{"compound": "hexagonal Cl2HLa", "space_group": "P6_3/mmc", "system": "neutral vacant La site, 32-atom host supercell, chemical potentials taken from the elemental phases", "method": "DFT (LDA)", "remark": "doubtful: it includes the strain energy of another functional's geometry", "ΔE_f [eV]": 8.44}
{"compound": "monoclinic AlN6Sc4Y", "space_group": "Cm", "system": "neutral vacant N site (next to 2 Al and 4 Sc), 24-atom host supercell, chemical potentials taken from the elemental phases", "method": "DFT (LDA)", "remark": "doubtful: it includes the strain energy of another functional's geometry", "ΔE_f [eV]": 3.76}
{"compound": "tetragonal Al4CoCuNi2", "space_group": "P4mm", "system": "neutral vacant Ni site (site 1 of 2), 32-atom host supercell, chemical potentials taken from the elemental phases", "method": "DFT-r2SCAN", "remark": "doubtful", "ΔE_f [eV]": 1.30}
{"compound": "Na4CoO4", "space_group": "P-1", "system": "neutral O vacancy (site 3 of 4), 36-atom cell, from the pure elements", "method": "N12", "remark": "not the ground state; doubtful: it includes the strain energy of another functional's geometry", "ΔE_f [eV]": 2.70}
{"compound": "orthorhombic In2O5Ti", "space_group": "Cmcm", "system": "neutral Ti self-interstitial, 32-atom host supercell, chemical potentials taken from the elemental phases", "method": "DFT-r2SCAN", "ΔE_f [eV]": -0.32}
{"compound": "tetragonal ordered Cd0.5Hg0.5Se", "space_group": "I-42d", "system": "neutral vacant Hg site, 32-atom host supercell, chemical potentials taken from the elemental phases", "method": "DFT-HSE06", "remark": "doubtful: it includes the strain energy of another functional's geometry", "ΔE_f [eV]": 3.29}
{"compound": "Hf2Sn2S5Se3", "space_group": "P3m1", "system": "neutral Hf interstitial, 48-atom cell, from the pure elements", "method": "r²SCAN+D3(BJ)", "remark": "doubtful", "ΔE_f [eV]": -1.15}
{"compound": "monoclinic Hf3S2Se6Ta", "space_group": "P2/m", "system": "neutral vacant Se site (next to 1 Hf and 2 Ta), 36-atom host supercell, chemical potentials taken from the elemental phases", "method": "rVV10", "ΔE_f [eV]": 2.35}
{"compound": "trigonal Bi2SnZr6", "space_group": "P31m", "system": "neutral vacant Zr site (11-fold site), 27-atom host supercell, chemical potentials taken from the elemental phases", "method": "DFT-PBEsol", "ΔE_f [eV]": 2.13}
{"compound": "orthorhombic Mo2ReTe8V", "space_group": "Imm2", "system": "neutral vacant Te site (site 3 of 4), 24-atom host supercell, chemical potentials taken from the elemental phases", "method": "r²SCAN+rVV10", "ΔE_f [eV]": 3.04}
{"compound": "HfTiAsP", "space_group": "P63mc", "system": "neutral Ti vacancy, 32-atom cell, from the pure elements", "method": "DFT-r2SCAN", "ΔE_f [eV]": 3.24}
{"compound": "BaIrPdIn2", "space_group": "P4/nmm", "system": "neutral In vacancy (4-fold site), 30-atom cell, from the pure elements", "method": "DFT-PBEsol", "ΔE_f [eV]": 2.60}
{"compound": "cubic OTiZr3", "space_group": "Pm-3m", "system": "neutral vacant O site, 35-atom host supercell, chemical potentials taken from the elemental phases", "method": "DFT-HSE06", "remark": "doubtful: it includes the strain energy of another functional's geometry", "ΔE_f [eV]": 6.32}
{"compound": "trigonal BaBr2", "space_group": "P31m", "system": "neutral H at an interstitial site, supercell of 27 atoms, under bromine-rich conditions", "method": "DFT-HSE06", "remark": "doubtful: it includes the strain energy of another functional's geometry", "ΔE_f [eV]": 2.26}
{"compound": "tetragonal Al5Ru8Ti3", "space_group": "I4mm", "system": "neutral vacant Ru site (site 1 of 4), 32-atom host supercell, chemical potentials taken from the elemental phases", "method": "DFT-r2SCAN", "ΔE_f [eV]": 2.00}
{"compound": "hexagonal ordered Ta0.5Nb0.5C", "space_group": "P-6m2", "system": "neutral C self-interstitial, 32-atom host supercell, chemical potentials taken from the elemental phases", "method": "r²SCAN+SOC", "remark": "doubtful: it includes the strain energy of another functional's geometry", "ΔE_f [eV]": 3.06}
{"compound": "monoclinic Ag6Au5Ga", "space_group": "C2/m", "system": "neutral vacant Au site (next to 6 Ag and 6 Au), 36-atom host supercell, chemical potentials taken from the elemental phases", "method": "DFT-PBEsol", "ΔE_f [eV]": 0.93}
{"compound": "trigonal Mg3MnN3", "space_group": "P3", "system": "neutral Mg-on-Mn antisite defect, 42-atom host supercell, chemical potentials taken from the elemental phases", "method": "WC", "remark": "doubtful: it includes the strain energy of another functional's geometry", "ΔE_f [eV]": 1.06}
{"compound": "orthorhombic Ga3In4Sb7", "space_group": "Imm2", "system": "neutral vacant Ga site (site 2 of 3), 28-atom host supercell, chemical potentials taken from the elemental phases", "method": "DFT-r2SCAN", "remark": "doubtful", "ΔE_f [eV]": 2.48}
{"compound": "Ru3NiAl6", "space_group": "Amm2", "system": "neutral Al vacancy (site 1 of 6), 30-atom cell, from the pure elements", "method": "DFT-HSE06", "remark": "doubtful: it includes the strain energy of another functional's geometry", "ΔE_f [eV]": 3.67}
{"compound": "Nb14WFe", "space_group": "P4/mmm", "system": "neutral Fe-on-Nb antisite (site 1 of 5), 32-atom cell, from the pure elements", "method": "r²SCAN-L", "remark": "doubtful: it includes the strain energy of another functional's geometry", "ΔE_f [eV]": 0.41}
{"compound": "LaPt2AlSi", "space_group": "P4/nmm", "system": "neutral Al-on-Pt antisite (5-fold site), 40-atom cell, from the pure elements", "method": "DFT-r2SCAN", "ΔE_f [eV]": 1.84}
{"compound": "rhombohedral Au4Ir3La8Pd", "space_group": "R-3m", "system": "neutral vacant Ir site, 32-atom host supercell, chemical potentials taken from the elemental phases", "method": "DFT-r2SCAN", "ΔE_f [eV]": 1.80}
{"compound": "tetragonal Al6As7Ga", "space_group": "I-4m2", "system": "neutral vacant As site (site 4 of 4), 28-atom host supercell, chemical potentials taken from the elemental phases", "method": "DFT-r2SCAN", "ΔE_f [eV]": 4.29}
{"compound": "tetragonal ordered Zr0.5Ti0.5FeIrAl", "space_group": "P-4m2", "system": "neutral vacant Ir site, 32-atom host supercell, chemical potentials taken from the elemental phases", "method": "r²SCAN+rVV10", "remark": "doubtful: a missing or small moment may come from starting with too little spin, or none", "ΔE_f [eV]": 3.88}
{"compound": "tetragonal Al2GaLa5", "space_group": "I4/mcm", "system": "neutral vacant La site (6-fold site), 32-atom host supercell, chemical potentials taken from the elemental phases", "method": "DFT-r2SCAN", "ΔE_f [eV]": 1.50}
{"compound": "monoclinic ordered In0.25Ga0.75As0.125Sb0.875", "space_group": "Cm", "system": "neutral vacant Sb site (site 1 of 7), 48-atom host supercell, chemical potentials taken from the elemental phases", "method": "DFT-r2SCAN", "remark": "doubtful", "ΔE_f [eV]": 3.29}
{"compound": "trigonal Au3In3Pd2", "space_group": "P31m", "system": "neutral Pd-on-In antisite defect, 24-atom host supercell, chemical potentials taken from the elemental phases", "method": "optB88-vdW", "remark": "doubtful: it includes the strain energy of another functional's geometry", "ΔE_f [eV]": 0.28}
{"compound": "orthorhombic ordered W0.5Mo0.5Ru2Ir", "space_group": "Amm2", "system": "neutral vacant Ru site (site 2 of 3), 32-atom host supercell, chemical potentials taken from the elemental phases", "method": "DFT-HSE06", "remark": "doubtful: it includes the strain energy of another functional's geometry", "ΔE_f [eV]": 3.36}
{"compound": "orthorhombic CrCuO2", "space_group": "Cmcm", "system": "neutral vacant Cu site, 32-atom host supercell, chemical potentials taken from the elemental phases", "method": "vdW-DF2", "remark": "doubtful: it includes the strain energy of another functional's geometry", "ΔE_f [eV]": 0.60}
{"compound": "rhombohedral Sb8Sc3Y5", "space_group": "R-3m", "system": "neutral Sc-on-Y antisite defect (site 2 of 3), 32-atom host supercell, chemical potentials taken from the elemental phases", "method": "MS-PBEl", "remark": "doubtful: it includes the strain energy of another functional's geometry", "ΔE_f [eV]": 0.40}
{"compound": "trigonal Ge2Rh3", "space_group": "P-3m1", "system": "neutral vacant Ge site, supercell of 30 atoms, under germanium-rich conditions", "method": "SG4", "remark": "doubtful: it includes the strain energy of another functional's geometry", "ΔE_f [eV]": 3.76}